DFT results

At the r2SCAN meta-GGA level, a (001)-oriented surface of scheelite-type CaZnF4 shows an ionization energy of 8.61 eV.